Simulation summary

Compound  System  Theory  Remark  Result
a 2-atom Sb cluster on β-Si3N4(10-10) with 4.5 NH2 and 4.5 NH per nm²  lowest form found, unreacted with the surface  rev-vdW-DF2  the same calculation in r2SCAN+rVV10 missed its lab check; may include a change of the surface itself  island binding energy per atom with respect to well-separated adatoms (> 0 if bound) 1.45 eV; E_(N−1) + E1 − EN (adsorbed clusters and isolated adatom) 2.90 eV; E_bind per atom, free-atom reference (positive = stable) 2.02 eV
a 5-atom Ag cluster on monolayer MoSe2  lowest form found, unreacted with the surface  r2SCAN+rVV10  this method missed its lab check; the program warned about an electronic state  island binding energy per atom with respect to well-separated adatoms (> 0 if bound) 0.96 eV; E_(N−1) + E1 − EN (adsorbed clusters and isolated adatom) 1.32 eV; formation energy per atom with respect to bulk metal 1.37 eV; E_bind per atom, free-atom reference (positive = stable) 1.80 eV; splitting energy into 3-atom + 2-atom adsorbed clusters 1.60 eV
Zn_3 on α-Al2O3(0001) with 15.3 μ-OH per nm² (hydroxylated surface)  best structure from the search, no reaction with the substrate  DFT (PBEsol)  the same calculation in r2SCAN+rVV10 missed its lab check; the flat form isn't level  island binding energy per atom with respect to well-separated adatoms (> 0 if bound) 0.20 eV; E_(N−1) + E1 − EN (adsorbed clusters and isolated adatom) 0.51 eV; formation energy per atom with respect to bulk metal 1.24 eV; E_bind per atom, free-atom reference (positive = stable) 0.34 eV
5-atom In cluster on the hydroxylated m-HfO2 (-111) surface, with terminal and bridging OH coverages of 2.3 and 2.3 nm⁻²  best structure from the search, no reaction with the substrate  rev-vdW-DF2  the same calculation in r2SCAN+rVV10 missed its lab check  island binding energy per atom with respect to well-separated adatoms (> 0 if bound) 0.36 eV; E_(N−1) + E1 − EN (adsorbed clusters and isolated adatom) 0.63 eV; E_bind per atom, free-atom reference (positive = stable) 1.74 eV; splitting energy into 3-atom + 2-atom adsorbed clusters 0.75 eV
2-atom Mo cluster on Si(100)-(2×1):Cl with one Cl on each dimer atom  lowest energy found, reactions with the surface allowed  rev-vdW-DF2  the same calculation in r2SCAN+rVV10 missed its lab check; an atom lies within the surface; may include a change of the surface itself; includes the cost of raising sunken adatoms to the surface; it reacts with the surface, and a lower structure may well be missing  island binding energy per atom with respect to well-separated adatoms (> 0 if bound) 0.87 eV
Zn 6-atom cluster on α-cristobalite SiO2(101) with 4.9 F per square nanometre  best structure from the search, no reaction with the substrate  HSE06+D3(BJ)//r2SCAN+rVV10  the same calculation in r2SCAN+rVV10 missed its lab check; a larger cell may hold a lower, longer shape  island binding energy per atom with respect to well-separated adatoms (> 0 if bound) 0.10 eV; E_bind per atom, free-atom reference (positive = stable) 0.34 eV; splitting energy into 4-atom + 2-atom adsorbed clusters 0.20 eV